Simulation summary

La6LuScO2 (Fm-3m) (+1% biaxial strain in the (001) plane) was studied in HSE06 (remark: without LO-TO splitting), where its highest zone-center phonon frequency equals 301 cm⁻¹.

Within LDA (VWN), CoPdAg2In (P3m1) (+2.4% biaxial strain in the (0001) plane, other dimensions held) is found to have a density of states within about 0.2 eV of the Fermi level of 1.388 states/eV per atom, a spin polarisation near the Fermi level of -72.82 % and a largest spin moment on one atom of 1.834 μB.

Within r²SCAN, Nb3AsP2 (Fdd2) is found to have a lattice constant a of 4.780 Å, a lattice constant b of 14.34 Å, a lattice constant c of 11.56 Å, a density of 6.969 g/cm³, a mean distance to the nearest neighbour of 2.554 Å and a mean distance from Nb to its 6 nearest neighbours of 2.572 Å.

Within PBEsol, CaY2SbN (P4/mmm) is found to have a density of states within about 0.2 eV of the Fermi level of 0.610 states/eV per atom, a shear modulus (Hill average) of 51.18 GPa, a Young's modulus (Hill average) of 127.7 GPa, an elastic constant C11 of 175.1 GPa, an elastic constant C12 of 58.24 GPa and an elastic constant C13 of 41.10 GPa.

LiSr2BiO (P4/mmm) was studied in B1WC, where its theoretical smallest direct gap equals 0.633 eV.

Hf2Rh (P-3m1) was studied in HSE06, where its density of states within about 0.2 eV of the Fermi level equals 1.032 states/eV per atom.

Within HSE06, YNiCuZn (R3m) is found to have a lowest optical phonon at the zone centre (negative if imaginary) of 99.88 cm⁻¹.

Within HSE06, Cu2GeS2Se (Imm2) is found to have a volume of 19.7 Å³ per atom.